Computed values

DFT-r2SCAN predicts that a neutral vacancy on the N sublattice (site 3 of 4) in Sc7AlN8 (No. 47) (32-site supercell) has a mean outward NN displacement Δr around the defect of 0.068 Å and a greatest distance moved by any host atom of 0.084 Å.
DFT-r2SCAN gives a neutral Cu-on-Al antisite in Pt3AgCu2Al2 (Pmmm) (32-atom cell) a mean outward NN displacement Δr around the defect of -0.002 Å and a greatest distance moved by any host atom of 0.080 Å.
DFT-r2SCAN gives neutral antisite Pt on the Zr sublattice (14-fold site) in Zr4PtCu (No. 123) (24-site supercell) a mean outward NN displacement Δr around the defect of 0.038 Å and a greatest distance moved by any host atom of 0.356 Å.
DFT-r2SCAN gives neutral antisite Ga on the As sublattice (site 3 of 3) in In3GaP2As2 (No. 115) (32-site supercell) a mean outward NN displacement Δr around the defect of 0.028 Å and a greatest distance moved by any host atom of 0.102 Å.
DFT-r2SCAN predicts that a neutral Li vacancy in CsLiSeO4 (F-43m) (56-atom cell) has a mean outward NN displacement Δr around the defect of 0.062 Å and a greatest distance moved by any host atom of 0.256 Å.
DFT-r2SCAN gives neutral antisite Cu on the Sn sublattice in PdCuSn (No. 139) (30-site supercell) a mean outward NN displacement Δr around the defect of -0.062 Å and a greatest distance moved by any host atom of 0.095 Å.
DFT-r2SCAN predicts that a neutral Be vacancy (12-fold site) in Be17Zr2 (R-3m) (38-atom cell) has a mean outward NN displacement Δr around the defect of 0.004 Å and a greatest distance moved by any host atom of 0.069 Å.
DFT-r2SCAN gives a neutral vacancy on the Y sublattice in Mg3Y (No. 221) (32-site supercell) a mean outward NN displacement Δr around the defect of -0.076 Å and a greatest distance moved by any host atom of 0.076 Å.